Relaxed structures from a DFT study of these cases:
- an N vacancy with added H near the interface of Si3N4 on Si(001)
- an N vacancy near the interface of Si3N4 on Si(001)

They can include metastable forms and reference structures, such as a clean host or a free molecule. Learned potentials proposed many of the starting structures, and made any amorphous part.

A periodic cell (H19N71Si163), relaxed in r2SCAN:
253
Lattice="11.5491 0 0 0 11.5491 0 0.5542 0.4135 28.1478" pbc="T T T"
N 6.873 3.544 0.03
Si 6.585 8.966 0.029
N 11.42 5.02 0.087
N 6.576 10.656 0.111
H 0.12 5.987 0.258
N 4.052 3.935 0.461
N 4.175 0.238 0.558
Si 9.732 0.468 0.788
Si 9.943 4.557 0.985
Si 9.743 8.48 0.962
Si 2.493 3.462 1.139
Si 5.652 3.808 1.215
Si 2.568 11.528 1.226
Si 2.825 7.731 1.319
Si 5.661 11.427 1.402
Si 5.224 7.846 1.531
Si 9.974 2.371 2.221
Si 2.134 5.67 2.338
Si 9.783 6.397 2.371
Si 5.89 5.821 2.505
Si 9.64 10.214 2.477
Si 5.998 1.926 2.578
Si 2.172 9.645 2.566
Si 2.272 1.809 2.7
Si 5.721 9.688 2.919
Si 8.038 2.166 3.727
Si 0.191 6.061 3.7
Si 0.206 2.149 3.79
Si 7.879 6.057 3.766
Si 0.105 9.889 3.762
Si 3.969 5.78 3.885
Si 7.829 9.853 3.945
Si 4.147 1.935 4.055
Si 3.844 9.739 4.213
Si 0.178 4.112 5.109
Si 7.923 4.085 5.116
Si 0.164 7.931 5.14
Si 0.161 0.224 5.195
Si 7.887 0.271 5.225
Si 7.847 7.891 5.239
Si 4.04 3.933 5.3
Si 3.943 7.706 5.318
Si 3.998 0.125 5.492
Si 9.82 4.061 6.516
Si 9.801 0.179 6.6
Si 2.054 4.034 6.564
Si 6.011 4.033 6.562
Si 5.922 7.84 6.601
Si 2.012 7.852 6.614
Si 9.802 7.862 6.552
Si 2.005 0.203 6.69
Si 6.003 0.185 6.685
Si 9.796 2.15 7.916
Si 9.796 5.951 7.936
Si 5.961 2.147 7.982
Si 2.022 2.154 7.986
Si 2.034 5.936 7.961
Si 5.949 5.931 7.963
Si 2.048 9.77 7.981
Si 5.954 9.756 7.979
Si 9.789 9.769 7.954
Si 7.892 2.146 9.319
Si 11.667 2.147 9.35
Si 3.988 2.153 9.297
Si 7.869 5.946 9.314
Si 11.689 5.932 9.342
Si 3.984 5.957 9.289
Si 7.865 9.737 9.344
Si 3.997 9.774 9.312
Si 11.694 9.746 9.359
Si 3.986 0.185 10.601
Si 7.867 0.18 10.609
Si 11.686 0.175 10.636
Si 3.965 4.068 10.683
Si 7.86 4.062 10.716
Si 11.686 4.054 10.743
Si 3.983 7.844 10.705
Si 7.846 7.814 10.743
Si 11.694 7.817 10.753
Si 5.92 0.218 11.924
Si 2.072 0.197 11.969
Si 5.886 4.089 12.033
Si 9.768 11.667 11.983
Si 2.074 4.066 12.104
Si 9.772 4.063 12.101
Si 2.083 7.824 12.128
Si 5.888 7.826 12.101
Si 9.763 7.781 12.12
Si 5.837 2.132 13.3
Si 9.767 2.054 13.288
Si 2.027 9.846 13.34
Si 5.945 9.867 13.281
Si 2.088 2.091 13.373
Si 9.761 9.754 13.373
Si 2.09 5.917 13.603
Si 5.852 5.907 13.558
Si 9.779 5.91 13.601
Si 7.793 2.039 14.529
Si 11.674 1.996 14.638
Si 4.008 9.986 14.569
Si 7.822 9.736 14.693
Si 11.669 9.746 14.74
Si 3.988 2.183 14.785
Si 7.782 5.864 14.916
Si 11.727 5.926 15.014
Si 3.983 5.913 15.095
Si 7.81 11.742 15.919
Si 4.091 8.179 15.967
Si 3.942 0.26 16.1
Si 7.832 3.762 16.08
Si 11.661 3.784 16.121
Si 11.584 11.681 16.062
Si 7.793 7.866 16.16
Si 11.821 7.967 16.296
Si 3.915 3.798 16.564
H 9.601 9.799 17.105
Si 9.614 0.674 17.312
Si 9.732 3.153 17.309
Si 5.957 11.607 17.325
Si 9.74 8.323 17.372
Si 5.891 8.438 17.435
Si 2.373 8.634 17.431
Si 1.944 11.732 17.416
Si 6.097 3.34 17.625
Si 1.738 3.268 17.757
N 6.03 10.059 18.143
N 2.17 10.221 18.273
N 6.076 1.492 18.543
N 1.547 1.589 18.482
N 2.797 7.345 18.549
N 5.652 7.27 18.696
N 9.733 3.993 18.904
H 6.443 6.66 18.875
H 11.641 7.065 18.919
H 6.765 10.022 18.858
H 5.134 1.528 18.953
N 6.575 4.279 19.01
N 1.304 4.482 18.968
Si 4.206 6.696 19.396
N 11.255 9.71 19.412
N 4.024 4.945 19.489
Si 1.379 7.347 19.575
Si 9.894 8.814 19.649
Si 9.182 11.572 19.556
Si 8.171 4.118 19.722
Si 11.288 4.218 19.767
Si 1.254 10.102 19.809
Si 0.652 1.287 20.034
Si 7.174 1.199 20.212
N 8.734 10.025 20.172
N 10.516 0.836 20.251
Si 5.326 4.017 20.348
Si 2.449 4.863 20.278
N 0.428 2.862 20.643
N 1.821 8.733 20.557
N 7.649 2.761 20.74
N 1.78 6.321 20.845
N 1.554 11.529 20.82
H 10.167 1.505 20.944
H 4.004 10.147 20.871
N 9.317 7.771 21.008
N 8.381 5.109 21.127
H 6.095 8.639 21.115
N 4.239 7.072 21.179
N 10.954 5.056 21.276
N 6.052 0.619 21.434
Si 2.677 7.683 21.536
H 6.545 5.583 21.611
Si 8.344 9.164 21.627
Si 9.625 6.185 21.695
N 3.098 4.343 21.817
N 5.785 4.923 21.759
N 6.611 9.23 21.767
N 4.027 10.432 21.85
Si 5.004 1.935 22.021
Si 11.254 3.478 22.043
Si 8.29 3.663 22.059
N 3.271 1.609 22.236
Si 4.317 5.639 22.226
Si 2.691 11.505 22.176
Si 5.712 10.61 22.277
N 9.767 2.781 22.371
H 11.632 8.755 22.439
Si 2.535 3.074 22.821
H 11.076 11.459 22.79
N 11.357 7.989 23.044
N 2.483 8.073 23.114
N 0.843 3.005 23.196
N 8.977 9.53 23.25
N 9.343 6.425 23.444
N 8.251 0.947 23.842
N 5.491 2.074 23.753
N 8.033 3.833 23.763
Si 9.868 8.095 23.832
N 2.148 10.87 23.778
N 10.922 11.51 23.797
Si 9.127 2.419 23.914
N 4.24 5.934 23.921
Si 1.159 7.443 23.918
N 6.066 10.863 23.982
N 1.387 5.794 24.079
H 4.484 7.936 24.225
Si 9.255 11.076 24.172
Si 2.72 9.27 24.291
Si 6.612 0.911 24.419
N 3.1 3.51 24.362
H 0.612 5.292 24.498
Si 8.438 5.354 24.513
Si 2.845 5.19 24.738
N 4.352 8.836 24.676
Si 12.013 2.742 24.83
Si 0.837 11.54 24.755
N 7.071 6.31 24.894
Si 4.504 2.799 25.035
Si 5.523 5.641 25.019
N 10.306 2.515 25.072
N 1.452 8.456 25.31
Si 5.599 9.789 25.268
N 1.322 1.486 25.52
N 10.143 8.408 25.557
N 5.265 4.136 25.783
N 11.98 4.087 25.884
N 8.839 10.848 25.851
N 9.158 4.902 26.038
N 11.928 10.723 26.137
N 6.604 1.026 26.167
N 3.958 1.73 26.281
Si 10.344 3.729 26.255
N 7.017 8.85 26.273
Si 11.708 9.046 26.253
Si 8.857 9.234 26.348
Si 6.79 7.086 26.448
N 2.838 5.331 26.477
N 4.79 10.586 26.51
N 5.217 6.517 26.572
Si 2.341 1.718 26.919
Si 8.028 0.404 27.017
Si 5.067 0.643 26.985
H 4.079 10.04 26.977
Si 4.464 5.057 27.064
Si 1.441 4.572 27.15
H 10.323 3.265 27.64
Si 8.605 5.094 27.698
N 7.813 6.596 27.696
Si 12.027 11.087 27.814
N 9.058 1.346 27.887
N 2.083 3.178 27.925
H 2.996 8.325 28.036
N 11.634 9.259 28.023
N 2.067 11.89 27.98
H 7.767 2.989 28.12
H 8.409 7.326 28.074
N 8.868 9.015 28.059

A periodic cell (H19N71Si163, charge +2), relaxed in HSE06:
253
Lattice="11.5491 0 0 0 11.5491 0 0.5542 0.4135 28.1478" pbc="T T T"
N 6.861 3.453 0.026
N 11.408 4.977 0.065
Si 6.627 8.844 0.184
N 6.554 10.526 0.181
H 0.132 5.923 0.295
N 4.045 3.88 0.435
N 4.141 0.129 0.588
Si 9.712 0.398 0.854
Si 9.948 4.486 0.973
Si 9.777 8.392 1.022
Si 2.481 3.438 1.135
Si 5.64 3.738 1.211
Si 2.527 11.489 1.269
Si 2.824 7.699 1.375
Si 5.626 11.342 1.452
Si 5.215 7.765 1.634
Si 9.974 2.326 2.233
Si 2.133 5.629 2.352
Si 9.789 6.316 2.382
Si 5.889 5.73 2.538
Si 9.641 10.152 2.508
Si 5.981 1.868 2.584
Si 2.157 9.615 2.607
Si 2.265 1.793 2.708
Si 5.708 9.634 2.987
Si 8.028 2.137 3.724
Si 0.195 6.02 3.713
Si 0.202 2.13 3.8
Si 7.881 6.015 3.78
Si 0.1 9.863 3.798
Si 3.964 5.736 3.902
Si 7.827 9.826 3.976
Si 4.14 1.914 4.063
Si 3.821 9.72 4.256
Si 0.18 4.088 5.123
Si 7.924 4.053 5.123
Si 0.16 7.901 5.148
Si 0.16 0.215 5.207
Si 7.889 0.26 5.231
Si 7.848 7.859 5.245
Si 4.035 3.905 5.318
Si 3.938 7.674 5.324
Si 3.993 0.118 5.508
Si 9.819 4.052 6.519
Si 9.801 0.182 6.604
Si 2.053 4.025 6.574
Si 6.012 4.028 6.564
Si 2.011 7.838 6.614
Si 5.92 7.832 6.595
Si 9.8 7.85 6.554
Si 2.002 0.208 6.697
Si 6.005 0.189 6.686
Si 9.798 2.154 7.918
Si 9.796 5.947 7.933
Si 9.792 9.77 7.94
Si 2.023 2.158 7.995
Si 5.964 2.151 7.983
Si 2.039 5.933 7.96
Si 5.952 5.933 7.958
Si 2.057 9.77 7.963
Si 5.959 9.757 7.963
Si 3.993 2.172 9.295
Si 7.895 2.168 9.313
Si 11.668 2.171 9.348
Si 3.991 5.974 9.281
Si 7.871 5.964 9.305
Si 11.693 5.951 9.326
Si 4.005 9.791 9.291
Si 7.87 9.754 9.325
Si 11.704 9.765 9.329
Si 3.997 0.201 10.585
Si 7.872 0.2 10.587
Si 11.698 0.192 10.604
Si 3.976 4.094 10.675
Si 7.86 4.089 10.706
Si 11.693 4.09 10.729
Si 7.854 7.842 10.723
Si 11.707 7.849 10.717
Si 3.994 7.873 10.684
Si 2.078 0.233 11.939
Si 5.931 0.255 11.904
Si 9.783 11.697 11.939
Si 5.894 4.123 12.029
Si 2.082 4.119 12.082
Si 9.778 4.116 12.074
Si 9.784 7.833 12.076
Si 2.087 7.873 12.093
Si 5.898 7.871 12.077
Si 9.798 2.092 13.22
Si 2.114 2.138 13.326
Si 5.861 2.163 13.289
Si 9.767 9.799 13.337
Si 2.03 9.89 13.313
Si 5.953 9.91 13.261
Si 5.861 5.966 13.53
Si 2.104 5.988 13.569
Si 9.791 5.983 13.556
Si 7.854 2.082 14.474
Si 4.008 10.076 14.532
Si 11.697 2.048 14.57
Si 7.838 9.809 14.664
Si 11.666 9.816 14.708
Si 3.992 2.254 14.751
Si 7.806 5.958 14.867
Si 11.734 5.969 14.967
Si 3.988 6.012 15.06
Si 7.827 0.255 15.89
Si 7.924 3.854 15.957
Si 4.078 8.298 15.957
Si 11.587 11.763 16.017
Si 3.954 0.335 16.073
Si 11.699 3.822 16.06
Si 7.722 7.957 16.142
Si 11.781 8.015 16.243
Si 3.967 3.932 16.472
H 9.578 9.854 17.197
Si 5.974 0.31 17.294
Si 9.632 0.727 17.299
Si 9.785 3.213 17.262
Si 9.685 8.356 17.326
Si 1.948 0.266 17.369
Si 6.178 3.471 17.428
Si 2.297 8.727 17.366
Si 5.857 8.683 17.449
Si 1.801 3.347 17.676
N 6.037 10.304 18.143
N 6.174 1.822 18.232
N 2.036 10.28 18.251
N 1.625 1.672 18.458
N 2.74 7.501 18.54
N 6.733 4.61 18.743
N 9.822 4.104 18.836
H 6.364 6.846 18.793
N 5.631 7.552 18.764
H 6.808 10.262 18.816
N 1.337 4.555 18.905
H 11.55 7.218 18.897
N 4.013 5.199 19.345
Si 4.168 6.929 19.368
Si 9.866 11.166 19.424
Si 1.332 7.361 19.516
N 11.067 9.895 19.491
Si 8.235 4.264 19.578
Si 11.336 4.293 19.728
Si 9.763 8.727 19.651
Si 1.19 10.143 19.771
Si 6.18 2.237 19.91
Si 5.407 4.363 19.949
Si 0.758 1.396 19.983
N 10.663 0.877 20.213
Si 2.487 4.93 20.176
N 8.686 10.086 20.216
H 10.062 1.674 20.384
N 7.71 2.827 20.477
N 0.481 2.943 20.607
N 1.616 8.749 20.569
N 1.736 6.336 20.787
N 1.565 11.533 20.79
N 5.746 1.036 21.04
H 6.397 11.804 21.047
N 8.392 5.15 21.074
N 9.315 7.792 21.059
H 6.118 8.658 21.095
N 4.156 7.188 21.183
H 4.463 10.736 21.168
N 10.952 5.074 21.269
N 5.76 4.997 21.538
Si 2.555 7.69 21.502
H 6.597 5.573 21.558
N 3.126 4.343 21.693
Si 9.621 6.172 21.708
Si 8.348 9.197 21.689
Si 8.265 3.639 21.904
N 6.572 9.111 21.891
Si 11.215 3.474 21.994
Si 4.317 5.651 22.127
N 4.248 10.828 22.165
Si 2.492 11.527 22.236
N 3.117 1.582 22.292
N 9.726 2.751 22.277
Si 4.753 1.145 22.399
H 11.607 8.706 22.471
Si 2.508 3.135 22.747
H 10.986 11.532 22.834
Si 5.464 9.774 23.007
N 11.353 7.967 23.112
N 2.45 8.116 23.092
N 0.825 3.043 23.154
N 8.965 9.491 23.311
N 9.327 6.394 23.45
N 7.971 3.794 23.64
Si 9.08 2.397 23.823
N 2.062 10.844 23.794
N 10.874 11.479 23.844
N 8.22 0.892 23.892
N 5.376 1.698 23.887
N 4.265 5.908 23.855
Si 1.169 7.413 23.941
Si 9.854 8.046 23.879
N 1.434 5.774 24.059
H 4.466 7.849 24.183
Si 9.229 11.027 24.246
N 3.123 3.469 24.293
N 4.538 8.873 24.323
Si 2.642 9.278 24.29
N 6.222 10.636 24.258
H 0.66 5.255 24.468
Si 8.414 5.28 24.47
Si 6.65 0.742 24.583
Si 2.883 5.141 24.709
Si 11.996 2.741 24.781
Si 0.756 11.538 24.815
N 7.062 6.241 24.889
N 10.285 2.522 24.962
Si 5.522 5.558 24.979
Si 4.439 2.676 25.063
N 1.512 8.428 25.345
N 1.276 1.478 25.521
Si 5.686 9.633 25.543
N 10.158 8.358 25.598
N 5.237 4.045 25.729
N 11.953 4.072 25.851
N 8.802 10.766 25.916
N 9.106 4.82 26
Si 10.315 3.675 26.205
N 11.915 10.678 26.174
N 6.559 0.905 26.29
N 3.897 1.631 26.314
Si 11.72 9.005 26.302
N 2.836 5.264 26.439
N 7.006 8.723 26.384
Si 8.872 9.159 26.429
N 5.191 6.441 26.516
Si 6.792 6.956 26.474
N 4.64 10.423 26.575
Si 4.987 0.525 27.038
Si 2.281 1.678 26.959
Si 4.45 4.973 27.038
Si 1.421 4.533 27.127
Si 8.002 11.849 27.131
H 4.093 9.889 27.239
H 10.273 3.138 27.565
Si 8.602 4.984 27.689
N 7.802 6.483 27.718
N 2.063 3.151 27.914
Si 11.997 11.04 27.868
N 9.034 1.261 27.951
N 2.022 11.857 28.015
H 7.753 2.898 28.145
H 8.39 7.214 28.104
H 3.035 8.307 28.081
N 8.889 8.904 28.119
N 11.643 9.207 28.05

A periodic cell (H19N71Si163, charge +2), relaxed in HSE06:
253
Lattice="11.5491 0 0 0 11.5491 0 0.5542 0.4135 28.1478" pbc="T T T"
H 7.203 2.487 0.001
N 6.867 3.455 0.03
N 11.416 4.973 0.068
Si 6.628 8.848 0.178
N 6.562 10.531 0.186
H 0.132 5.925 0.283
N 4.049 3.88 0.435
N 4.146 0.139 0.587
Si 9.721 0.399 0.857
Si 9.954 4.486 0.977
Si 9.78 8.396 1.018
Si 2.485 3.435 1.132
Si 5.643 3.741 1.212
Si 2.531 11.49 1.263
Si 2.826 7.699 1.372
Si 5.629 11.346 1.452
Si 5.217 7.769 1.632
Si 9.978 2.328 2.236
Si 2.136 5.628 2.349
Si 9.794 6.319 2.381
Si 5.891 5.735 2.536
Si 9.644 10.152 2.509
Si 5.983 1.87 2.585
Si 2.159 9.616 2.603
Si 2.267 1.792 2.706
Si 5.708 9.636 2.986
Si 8.031 2.139 3.725
Si 0.199 6.022 3.712
Si 0.206 2.132 3.801
Si 7.884 6.018 3.778
Si 0.103 9.865 3.796
Si 3.965 5.739 3.9
Si 7.828 9.829 3.974
Si 4.141 1.915 4.062
Si 3.822 9.722 4.254
Si 0.182 4.09 5.123
Si 7.925 4.056 5.122
Si 0.162 7.903 5.146
Si 0.162 0.216 5.206
Si 7.89 0.262 5.231
Si 7.849 7.862 5.243
Si 4.036 3.907 5.316
Si 3.939 7.677 5.322
Si 3.993 0.12 5.507
Si 9.82 4.054 6.518
Si 9.801 0.184 6.603
Si 2.054 4.028 6.574
Si 6.012 4.03 6.562
Si 2.013 7.84 6.614
Si 5.921 7.834 6.594
Si 9.802 7.852 6.552
Si 2.003 0.21 6.697
Si 6.005 0.191 6.685
Si 9.798 2.156 7.917
Si 9.796 5.949 7.931
Si 9.792 9.772 7.938
Si 2.022 2.16 7.995
Si 5.963 2.153 7.981
Si 2.039 5.935 7.959
Si 5.952 5.935 7.956
Si 2.056 9.771 7.963
Si 5.958 9.759 7.962
Si 3.992 2.173 9.294
Si 7.894 2.169 9.312
Si 11.666 2.173 9.347
Si 3.991 5.976 9.28
Si 7.87 5.966 9.303
Si 11.692 5.953 9.325
Si 4.004 9.792 9.291
Si 7.869 9.755 9.323
Si 11.702 9.766 9.328
Si 3.994 0.203 10.584
Si 7.87 0.201 10.585
Si 11.696 0.194 10.604
Si 3.974 4.095 10.674
Si 7.858 4.091 10.704
Si 11.691 4.092 10.728
Si 7.852 7.843 10.722
Si 11.704 7.85 10.716
Si 3.991 7.874 10.684
Si 2.075 0.234 11.938
Si 5.929 0.255 11.903
Si 9.78 11.699 11.938
Si 5.892 4.125 12.028
Si 2.079 4.121 12.082
Si 9.774 4.119 12.073
Si 9.781 7.833 12.077
Si 2.084 7.873 12.092
Si 5.896 7.871 12.076
Si 9.795 2.095 13.217
Si 2.108 2.14 13.325
Si 5.857 2.164 13.286
Si 9.764 9.8 13.336
Si 2.025 9.89 13.311
Si 5.95 9.91 13.259
Si 5.857 5.967 13.531
Si 2.098 5.989 13.569
Si 9.786 5.983 13.558
Si 7.85 2.085 14.47
Si 4.004 10.073 14.528
Si 11.691 2.05 14.571
Si 3.988 2.253 14.748
Si 7.834 9.807 14.662
Si 11.662 9.816 14.708
Si 7.799 5.96 14.871
Si 11.727 5.969 14.97
Si 3.983 6.015 15.058
Si 7.832 0.257 15.883
Si 7.921 3.852 15.959
Si 4.069 8.3 15.959
Si 11.585 11.764 16.016
Si 3.945 0.331 16.067
Si 11.689 3.822 16.065
Si 7.717 7.961 16.148
Si 11.772 8.015 16.243
Si 3.949 3.934 16.467
H 9.57 9.856 17.196
Si 5.971 0.299 17.271
Si 9.631 0.72 17.301
Si 9.775 3.2 17.266
Si 9.681 8.359 17.333
Si 1.943 0.264 17.372
Si 6.159 3.473 17.412
Si 2.285 8.725 17.366
Si 5.848 8.684 17.451
Si 1.79 3.341 17.682
N 6.044 10.311 18.148
N 6.146 1.809 18.231
N 2.028 10.277 18.245
N 1.626 1.67 18.463
N 2.725 7.497 18.536
N 6.723 4.565 18.763
N 5.611 7.558 18.763
H 6.852 10.265 18.778
N 9.806 4.073 18.852
N 1.324 4.551 18.906
H 6.383 6.908 18.872
H 11.538 7.216 18.898
N 3.997 5.197 19.334
Si 4.152 6.932 19.369
Si 9.868 11.163 19.431
Si 1.319 7.363 19.52
N 11.066 9.892 19.493
Si 8.229 4.242 19.6
Si 11.329 4.28 19.734
Si 9.759 8.729 19.662
Si 1.193 10.146 19.776
Si 6.177 2.283 19.873
Si 0.768 1.384 20
Si 5.379 4.381 19.958
N 10.664 0.877 20.211
Si 2.472 4.932 20.18
N 8.682 10.089 20.221
H 10.069 1.679 20.376
N 7.684 2.802 20.527
H 5.492 11.657 20.549
N 0.482 2.938 20.614
N 1.607 8.746 20.567
N 1.724 6.337 20.788
N 1.57 11.527 20.791
N 5.846 0.933 21.04
N 8.385 5.14 21.081
N 9.299 7.787 21.058
H 6.1 8.752 21.071
N 4.145 7.179 21.178
N 10.944 5.07 21.268
H 6.78 0.671 21.371
N 5.75 5.002 21.537
Si 2.549 7.694 21.503
H 6.586 5.579 21.555
N 3.125 4.348 21.69
Si 9.617 6.173 21.71
Si 8.322 9.195 21.696
Si 8.265 3.647 21.934
N 6.558 9.141 21.896
Si 11.219 3.474 22.002
Si 4.307 5.658 22.132
Si 2.544 11.486 22.229
N 3.118 1.587 22.265
N 9.725 2.756 22.283
N 4.239 10.901 22.311
Si 4.697 1.04 22.495
H 11.611 8.718 22.49
Si 2.515 3.13 22.742
H 10.983 11.515 22.833
Si 5.418 9.837 22.984
N 11.355 7.96 23.109
N 2.453 8.119 23.093
N 0.83 3.051 23.158
N 8.965 9.486 23.309
N 9.328 6.391 23.451
N 7.974 3.795 23.659
Si 9.087 2.393 23.832
N 2.011 10.831 23.786
N 10.855 11.493 23.842
N 8.216 0.892 23.872
N 5.413 1.718 23.878
N 4.268 5.909 23.857
Si 1.175 7.418 23.945
Si 9.856 8.046 23.879
N 1.44 5.776 24.057
H 4.471 7.867 24.18
Si 9.221 11.023 24.24
N 3.134 3.468 24.286
N 4.533 8.887 24.327
Si 2.645 9.292 24.287
N 6.253 10.634 24.26
H 0.663 5.256 24.458
Si 8.419 5.285 24.482
Si 6.66 0.733 24.597
Si 2.886 5.14 24.708
Si 12.001 2.739 24.783
Si 0.743 11.533 24.806
N 7.068 6.245 24.896
N 10.288 2.523 24.971
Si 5.525 5.568 24.983
Si 4.456 2.686 25.058
N 1.513 8.429 25.346
N 1.278 1.473 25.517
Si 5.691 9.634 25.528
N 10.157 8.36 25.597
N 5.246 4.052 25.73
N 11.959 4.072 25.851
N 8.803 10.773 25.915
N 9.116 4.826 26.009
Si 10.324 3.679 26.211
N 11.902 10.682 26.173
N 6.572 0.921 26.298
N 3.908 1.631 26.301
Si 11.722 9.006 26.3
N 2.842 5.262 26.438
N 7.011 8.726 26.387
Si 8.873 9.163 26.426
N 5.195 6.446 26.521
Si 6.796 6.961 26.481
N 4.663 10.43 26.577
Si 2.289 1.674 26.948
Si 4.998 0.53 27.036
Si 4.455 4.976 27.04
Si 1.427 4.53 27.127
Si 8.011 11.854 27.136
H 4.099 9.896 27.227
H 10.284 3.141 27.571
Si 8.607 4.988 27.696
N 7.805 6.485 27.725
N 2.071 3.146 27.91
Si 12.002 11.04 27.865
N 9.044 1.265 27.955
N 2.03 11.854 28.006
H 8.396 7.218 28.106
H 3.037 8.306 28.078
N 8.893 8.909 28.117
N 11.648 9.207 28.051
